We ran HSE06+D3 on Sb$_2$STe$_2$ in R$\bar{3}$m, rhombohedral and found that its calculated smallest direct gap is 0.389 eV and its hole mass (harmonic mean over directions) is 0.119 m_e.

We ran HSE12s on a (11$\bar{2}$0)-oriented ZnBeTe$_2$ surface in P3m1, trigonal (6.2 Å slab) and found that its calculated smallest direct gap is 2.972 eV.

When a (100) slab of mercury(II) sulfide (HgS) in Pmn2$_1$, orthorhombic (15.3 Å slab) is calculated with HSE06, the calculated smallest direct gap is 1.604 eV. When bulk HgS (P3121) is measured, the band gap is 2.0 eV (red form).

We ran PBEsol on a (110)-oriented Ca$_2$Ge$_3$O$_8$ surface in C2/m, monoclinic (10.3 Å slab) and found that its calculated smallest direct gap is 3.086 eV.

We ran mBEEF on a (001)-oriented ZrCu$_2$Na$_2$S$_4$ surface in C2/m, monoclinic (13.0 Å slab) and found that its calculated smallest direct gap is 0.394 eV.

We ran HSE06 on the (100) surface of Cs4TeHI in I4mm (8.5 Å film) and found that its calculated smallest direct gap is 1.227 eV.

When a (100)-oriented TiCsSeS$_2$ surface in P$\bar{1}$, triclinic (21.5 Å slab) is calculated with HSE06, the calculated smallest direct gap is 1.844 eV.

When a (100)-oriented Rb$_5$H$_3$Cl$_2$ surface in C2/m, monoclinic (18.7 Å slab) is calculated with HSE06, the calculated smallest direct gap is 3.046 eV.